Computed values

When the reaction SiH3N(CH3)2* → SiH2N(CH3)2* + H* on Si-terminated PtSi(011) (axes b < a < c) precovered with 3.8 CH2CHCH2 per nm² (periodic surface cell of 1.58 square nanometres) is calculated with RPBE//rev-vdW-DF2 (remark: it binds differently on the clean surface), the ΔE_TS relative to the clean surface (gas-phase reference for both) is 1.43 eV.
When the reaction Ir(cod)(Cp)* → Ir(cyclo[CCHCHCHCH])(cod)* + H* on Ir(211) precovered with 5.5 H per nm² (1.82 nm² cell, cod: 1,5-cyclooctadiene) is calculated with optB88-vdW//rev-vdW-DF2 (remark: the same calculation in rev-vdW-DF2 missed its lab check on clean surfaces' barriers; the barrier may be far too high, as the path may not begin at the reactant's lowest pose; the clean surface's value is doubtful), the ΔE_TS relative to the clean surface (gas-phase reference for both) is 1.00 eV.
When the reaction Cu(dmap)2* → Cu(CH3N(CH3)CH2C(CH3)O)(dmap)* + H* on Al-terminated θ-CuAl2(001) precovered with 2.7 CH3CH(CH2)CH3 per nm² (1.83 nm² cell, dmap: 1-dimethylamino-2-propoxide) is calculated with RPBE//rev-vdW-DF2 (remark: the surface itself rearranges; the search may have missed a lower arrangement of the layer; it binds differently on the clean surface), the ΔE_TS relative to the clean surface (gas-phase reference for both) is 2.67 eV.
When the formation of N(CH3)2* and SiH3* from SiH3N(CH3)2* on the Co/Si-terminated (100) facet of CoSi already carrying 13.7 Si adatoms per nm² (periodic surface cell of 1.17 square nanometres) is calculated with rev-vdW-DF2 (remark: this method missed its lab check on clean surfaces' barriers; it binds differently on the clean surface), the ΔE_TS relative to the clean surface (gas-phase reference for both) is 0.50 eV.
We ran r2SCAN+rVV10//rev-vdW-DF2 on the reaction Al(C2H5)3* → Al(C2H5)2* + C2H5* on Al/Sc-terminated Al3Sc(111) precovered with 5.2 I per nm² (1.16 nm² cell) (remark: the same calculation in rev-vdW-DF2 missed its lab check on clean surfaces' barriers; the saddle has no imaginary mode on a rigid slab; it binds differently on the clean surface) and found that its ΔE_TS relative to the clean surface (gas-phase reference for both) is 1.03 eV.
When the reaction Ni(CH2CHCH2)(Cp)* → Ni(Cp)* + CH2CHCH2* on Ni-terminated δ-Ni2Si(100) (axes b < a < c) precovered with 3.8 Cl per nm² (periodic surface cell of 1.05 square nanometres) is calculated with RPBE//rev-vdW-DF2 (remark: the barrier may be too high, as the path starts above the reactants' lowest state; the layer rearranges into a higher form than its reference, and a lower one may exist; the clean surface's value is doubtful), the ΔE_TS relative to the clean surface (gas-phase reference for both) is 1.70 eV.
When the dissociation of adsorbed Al(C2H5)3 into adsorbed Al(C2H5)2 and C2H5 on the Al/Ni-terminated NiAl(110) surface bearing 2.4 acetylacetonate (acac) per nm² (1.64 nm² cell, acac: acetylacetonate) is calculated with RPBE//rev-vdW-DF2 (remark: it binds differently on the clean surface; the clean surface's cell may differ in width), the ΔE_TS relative to the clean surface (gas-phase reference for both) is 2.31 eV.
We ran optB88-vdW//rev-vdW-DF2 on the reaction MoO2(acac)2* → MoO2(CH3C(O)CHC(CH2)O)(acac)* + H* on Mo(321) precovered with 9.0 NH per nm² (1.67 nm² cell, acac: acetylacetonate) (remark: the same calculation in rev-vdW-DF2 missed its lab check on clean surfaces' barriers; the layer rearranges into a higher form than its reference, and a lower one may exist; the search may have missed a lower arrangement of the layer; the clean surface was searched harder than the layer; it binds differently on the clean surface) and found that its ΔE_TS relative to the clean surface (gas-phase reference for both) is 2.98 eV.
We ran r2SCAN+rVV10//rev-vdW-DF2 on the reaction Al(CH3)2Cl* → Al(CH3)2* + Cl* on Al-terminated RuAl(100) precovered with 2.5 Me-amd per nm² (1.61 nm² cell, Me-amd: N,N'-dimethylacetamidinate) (remark: the same calculation in rev-vdW-DF2 missed its lab check on clean surfaces' barriers; the saddle has no imaginary mode on a rigid slab; the layer rearranges into a higher form than its reference, and a lower one may exist; the clean surface's cell may differ in width) and found that its ΔE_TS relative to the clean surface (gas-phase reference for both) is 0.10 eV.
We ran r2SCAN+rVV10//rev-vdW-DF2 on the reaction HCOOH* → HCO* + OH* on Ru(0001) precovered with 3.1 Me-amd per nm² (1.59 nm² cell, Me-amd: N,N'-dimethylacetamidinate) (remark: the same calculation in rev-vdW-DF2 missed its lab check on clean surfaces' barriers; it binds differently on the clean surface; the clean surface's cell may differ in width) and found that its ΔE_TS relative to the clean surface (gas-phase reference for both) is 0.49 eV.
When TaBr5* + H* → TaBr4* + HBr* on Al3Ta(110) (Al termination, precovered with 17.2 H per nm²) (periodic surface cell of 1.4 square nanometres) is calculated with rev-vdW-DF2 (remark: this method missed its lab check on clean surfaces' barriers; the barrier may be too high, as the path starts above the reactants' lowest state; the layer rearranges into a higher form than its reference, and a lower one may exist; close to its periodic image, so may depend on the cell's size; the search may have missed a lower arrangement of the layer; may include a further rebuilding of the surface; the path's real top is probably higher; only an estimate, as no saddle converged; the clean surface's value is doubtful), the ΔE_TS relative to the clean surface (gas-phase reference for both) is 3.86 eV.
When the reaction CoCp(CO)2* → Co(CO)2* + (Cp)* on Si-terminated CoSi2(111) precovered with 3.4 (Cp) per nm² (periodic surface cell of 1.49 square nanometres) is calculated with rev-vdW-DF2 (remark: this method missed its lab check on clean surfaces' barriers; the barrier may be far too high, as the path may not begin at the reactant's lowest pose; the layer rearranges into a higher form than its reference, and a lower one may exist; the search may have missed a lower arrangement of the layer; DFT didn't follow the whole path; it binds differently on the clean surface; the clean surface's value is doubtful), the ΔE_TS relative to the clean surface (gas-phase reference for both) is 1.95 eV.
We ran rev-vdW-DF2 on MoF6* → MoF5* + F* on the Si-terminated tetragonal MoSi2(112) surface with 6.5 CH3/nm² preadsorbed (periodic surface cell of 1.24 square nanometres) (remark: this method missed its lab check on clean surfaces' barriers; the layer has a lower arrangement that the search missed; the saddle has no imaginary mode on a rigid slab; the surface itself rearranges; the layer rearranges into a higher form than its reference, and a lower one may exist; may include a further rebuilding of the surface; the saddle is mainly another motion than the bond's breaking; the clean surface's value is doubtful) and found that its ΔE_TS relative to the clean surface (gas-phase reference for both) is 1.80 eV.
We ran rev-vdW-DF2 on the reaction Rh(EtCp)(chd)* → Rh(cyclo[CH2CHCHCHCHCH])(EtCp)* + H* on Rh(111) precovered with 5.7 NH per nm² (1.57 nm² cell, chd: 1,3-cyclohexadiene) (remark: this method missed its lab check on clean surfaces' barriers; it binds differently on the clean surface) and found that its ΔE_TS relative to the clean surface (gas-phase reference for both) is 1.04 eV.
When H transfer to the surface (Si3H8* → SiH3SiH2SiH2* + H*) on the Si-terminated (112) slab of tetragonal WSi2 with a preadsorbed Cl layer of 8.0 atoms nm⁻² (periodic surface cell of 1.24 square nanometres) is calculated with r2SCAN+rVV10//rev-vdW-DF2 (remark: the same calculation in rev-vdW-DF2 missed its lab check on clean surfaces' barriers; the layer has a lower arrangement that the search missed; the surface itself rearranges; counts from the reactant's rearranged layer; the top may be too high, as its layer is in a higher form than the reactant's; may include a further rebuilding of the surface; it binds differently on the clean surface), the ΔE_TS relative to the clean surface (gas-phase reference for both) is 0.59 eV.
When the TaSi2(10-12) surface reaction SiI2* → SiI* + I* (Si-terminated slab, 15.7 at./nm² of preadsorbed Si) (periodic surface cell of 1.53 square nanometres) is calculated with rev-vdW-DF2 (remark: this method missed its lab check on clean surfaces' barriers; the barrier may be too high, as the path starts above the reactants' lowest state; counts from the reactant's rearranged layer; the top may be too high, as its layer is in a higher form than the reactant's; the layer is metastable; the clean surface's value is doubtful), the ΔE_TS relative to the clean surface (gas-phase reference for both) is 0.20 eV.
We ran r2SCAN+rVV10//rev-vdW-DF2 on the reaction SiH3Cl* → SiH3* + Cl* on Si-terminated NbSi2(10-12) precovered with 9.1 Cl per nm² (periodic surface cell of 1.53 square nanometres) (remark: the same calculation in rev-vdW-DF2 missed its lab check on clean surfaces' barriers; the layer has a lower arrangement that the search missed; the barrier may be too high, as the path starts above the reactants' lowest state; the surface itself rearranges; counts from the reactant's rearranged layer; the top may be too high, as its layer is in a higher form than the reactant's; the search may have missed a lower arrangement of the layer; may include a further rebuilding of the surface; it binds differently on the clean surface) and found that its ΔE_TS relative to the clean surface (gas-phase reference for both) is 3.41 eV.
When the reaction AlH(CH3)2* → AlH(CH3)* + CH3* on Al-terminated γ-TiAl(110) precovered with 8.8 Cl per nm² (1.37 nm² cell) is calculated with RPBE//rev-vdW-DF2 (remark: the layer has a lower arrangement that the search missed; the surface itself rearranges; counts from the reactant's rearranged layer; the top may be too high, as its layer is in a higher form than the reactant's; the search may have missed a lower arrangement of the layer; may include a further rebuilding of the surface; the layer is metastable; it binds differently on the clean surface; the clean surface's value is doubtful), the ΔE_TS relative to the clean surface (gas-phase reference for both) is 1.18 eV.
We ran optB88-vdW//rev-vdW-DF2 on the elementary step Si3H8* → SiH3SiH2* + SiH3* over the Si termination of Mo3Si(110) in the presence of preadsorbed chlorine (8.9 atoms/nm²) (periodic surface cell of 1.35 square nanometres) (remark: the same calculation in rev-vdW-DF2 missed its lab check on clean surfaces' barriers; the layer rearranges into a higher form than its reference, and a lower one may exist; DFT didn't follow the whole path; it binds differently on the clean surface) and found that its ΔE_TS relative to the clean surface (gas-phase reference for both) is 3.72 eV.
We ran rev-vdW-DF2 on the reaction SiH3CH3* → SiH2CH3* + H* on Si-terminated C54-TiSi2(111) precovered with 10.3 CH3 per nm² (1.36 nm² cell) (remark: this method missed its lab check on clean surfaces' barriers; the layer has a lower arrangement that the search missed; the barrier may be too high, as the path starts above the reactants' lowest state; the surface itself rearranges; counts from the reactant's rearranged layer; may include a further rebuilding of the surface; it binds differently on the clean surface; the clean surface's value is doubtful) and found that its ΔE_TS relative to the clean surface (gas-phase reference for both) is 2.42 eV.
We ran RPBE//rev-vdW-DF2 on the elementary step SiH3Cl* → SiH2Cl* + H* on NiSi(111) (Ni/Si termination, PF3 precoverage 2.6 nm⁻²) (periodic surface cell of 1.16 square nanometres) (remark: the clean surface's value is doubtful) and found that its ΔE_TS relative to the clean surface (gas-phase reference for both) is 0.65 eV.
We ran rev-vdW-DF2 on the surface reaction Si2H6(a) → 2 SiH3(a) on Si-terminated NiSi2 (111) precovered with 15.6 Ni per square nanometre (periodic surface cell of 1.15 square nanometres) (remark: this method missed its lab check on clean surfaces' barriers; the surface itself rearranges; it binds differently on the clean surface) and found that its ΔE_TS relative to the clean surface (gas-phase reference for both) is -2.77 eV.